{"formula": "ZrSiO₄", "sg": "I4₁/amd", "case": "Ti incorporated on the Si sublattice", "xc": "DD-RSH-CAM", "remark": "this charge state isn't settled", "nearest-neighbour Ti–O distance, charge state +2 [Å]": 1.75, "Ti displacement from the ideal lattice site, charge state +2 [Å]": 1.04, "nearest-neighbour Ti–O distance, charge state 0 [Å]": 1.77, "Ti displacement from the ideal lattice site, charge state 0 [Å]": 0.00, "nearest-neighbour Ti–O distance, charge state -1 [Å]": 1.85, "Ti displacement from the ideal lattice site, charge state -1 [Å]": 0.00}